Calculations on V2MoSe4Te2 (space group P-6m2) with mBEEF yield a theoretical energy band gap of 0.00 eV.
Calculations on AlHf2NbO8 (space group I-4m2) with HSE yield a theoretical min. direct gap of 4.153 eV and a hole effective mass (harmonic mean over directions) of 2.085 mₑ.